Computed values

HSE06 (relaxed in HSE06) + transition-state theory with r2SCAN prefactors predicts that an interstitial H2 molecule in amorphous Ga-Zn oxide (Ga:Zn = 1:2) (mean over sites beside voids) (remark: a learned potential made the glass; not checked against measurements) has a log10 of the lowest-barrier hop rate per second, H2 → H on metal + hydroxyl, charge 0, 100 °C of 5.9, a log10 of the lowest-barrier hop rate per second, H2 → H on metal + hydroxyl, charge 0, 250 °C of 7.5 and a log10 of the lowest-barrier hop rate per second, H2 → H on metal + hydroxyl, charge 0, 400 °C of 8.3.

DD-PBE0 + transition-state theory with r2SCAN prefactors gives an H-occupied O vacancy in amorphous In-Ga oxide with In:Ga = 1:5 (site mean) (remark: a learned potential made the glass; not checked against measurements) an order of magnitude (log10) of the per-second rate of the lowest-barrier hop from H on metal to hydroxyl at 100 °C, charge +1 of -4.5, an order of magnitude (log10) of the per-second rate of the lowest-barrier hop from H on metal to hydroxyl at 250 °C, charge +1 of 0.6 and an order of magnitude (log10) of the per-second rate of the lowest-barrier hop from H on metal to hydroxyl at 400 °C, charge +1 of 3.4.